DFT results

Formula & System & Method & Remark & Result \\
\hline
In-Ga-Zn oxide (amorphous, 1:4:1 metal atomic ratio) & O atom (neighbours Ga at 1.93 Å (which has 3 O), Ga at 1.93 Å (4 O), Zn at 1.96 Å (4 O), In at 2.53 Å (6 O); 2.78 Å from the defect) at an O vacancy holding one H (charge +1; as H on metal; the missing O was bonded to 1 In, 2 Ga and 1 Zn; nearest metals Ga at 1.8 Å, In at 2.3 Å, Ga at 2.8 Å, Zn at 2.9 Å and Zn at 3.2 Å) & r2SCAN ΔSCF & not checked against measurements; a learned potential made the glass; without the cell's charged background, about 0.2 eV higher per unit of positive charge & O 1s core-level shift (CLS) from the mean O binding energy in the pristine film 0.78 eV \\
monoclinic hafnium(IV) oxide & point defect Se$_{\mathrm{O}}$, charge -1, spin 1/2, on the O site with 3 Hf at a mean 2.08 Å, about C1 symmetry, nucleus: Hf with 7 O at 2.04 to 2.26 Å, 6.71 Å from the atom with the most spin & r2SCAN on HSE06 geometries & - & net unpaired spin inside the atomic Voronoi polyhedron 0.003 electrons \\
Hf$_{0.5}$Zr$_{0.5}$O$_2$/SiO$_2$ bilayer on (001) silicon & O atom (bonded to 1 H at 0.98 Å, 2 Hf at 2.19 to 2.48 Å and 1 Zr at 2.32 Å; bonded to the added H; 2.1 Å into the amorphous Hf0.5Zr0.5O2 from the SiO2/Hf0.5Zr0.5O2 interface nearest the channel's lower face) at interstitial H (charge +1; 1.4 Å into the amorphous Hf0.5Zr0.5O2 from the SiO2/Hf0.5Zr0.5O2 interface nearest the channel's lower face) in a stack & r2SCAN ΔSCF on HSE06 geometries & atoms' shifts narrowly missed their lab check; one small model of the interface; a final state kept from drawing electrons into an empty level; includes this model's interface dipole & O 1s BE shift vs. the mean BE inside defect-free a-SiO$_2$ on the channel's top surface 0.11 eV \\
Sc-doped tetragonal (P42/nmc) Hf$_{0.25}$Zr$_{0.75}$O$_2$ with Sc on 12.5% of cation sites and compensating vacancies on 3.12% of O sites & stress-free, Zr$_{21}$Hf$_7$Sc$_4$O$_{62}$ SQS supercell, one configuration & r2SCAN+rVV10 & - & mean Born dynamical charge of Sc 3.95 e; mean Born dynamical charge of Zr 5.40 e; mean Born dynamical charge of Hf 5.28 e; mean Born dynamical charge of O -2.68 e \\